Computed values

- Na2Mg2P3O9N (P2_13, #198), 300 K: r2SCAN 50% thermal conductivity accumulation frequency 45 cm⁻¹, 90% thermal conductivity accumulation frequency 98 cm⁻¹